DFT results

When CoFe3MnSc in #160 is calculated with GGA-PBEsol, the energy of mixing from ScMnFe4 and ScMnCo4 in the F-43m structure is -4.976 meV/atom, the Poisson's ratio (Hill average) is 0.285, the longitudinal speed of sound in a polycrystal is 6.149 km/s, the transverse speed of sound in a polycrystal is 3.372 km/s and the elastic Debye temperature is 481.3 K.
We ran DFT-LDA on Co3FeMnSc in #160 (remark: doubtful: it includes the strain energy of another functional's geometry) and found that its energy of mixing from ScMnFe4 and ScMnCo4 in the F-43m structure is -11.21 meV/atom.